- Ba2LuBiO6 (R-3): r2SCAN static k value 23.8
- MnCrTi(PO4)3 (R3c, no. 161): r2SCAN+U and HSE06 static k value 10.1
- zircon-type ThSiO4: r2SCAN static k value 12.5
- BiAlS3 (P21/c): r2SCAN and r2SCAN+rVV10 static k value 21.1
- Na3RhH6 (Pnma, no. 62): r2SCAN static k value 7.9
- AgCuFe2O4 (P-6m2, no. 187): r2SCAN+U and HSE06 static k value 13.5
- SrTiGeO5 (P21/c, no. 14): r2SCAN static k value 25.5
- Ba2BiAlSe5 (Cmc21, no. 36): r2SCAN and r2SCAN+rVV10 static k value 19.6
- La3AlTe6 (Cmc21, no. 36): r2SCAN and r2SCAN+rVV10 static k value 13.6
- V(PO4)F (P-1, no. 2): r2SCAN+U and HSE06 static k value 14.4
- LaCoSeO6 (P312, no. 149): r2SCAN+U static k value 14.5
- YMgInS4 (Imma, no. 74): r2SCAN static k value 12.5
- orthorhombic Bi2Se3: r2SCAN and r2SCAN+rVV10 static k value 67.3 [expt.: Bi2Se3 (R-3m): static permittivity = 96 (in the basal plane, 298 K, from oscillator fit, free-carrier term separated, infrared reflectance)]
- SrTi3(BO3)4 (C2, no. 5): r2SCAN+U and HSE06 static k value 14.1
- Cs2BeF4 (Pnma, no. 62): r2SCAN static k value 6.7
- W2O3(PO4)2 (Pnma, no. 62): r2SCAN static k value 11.6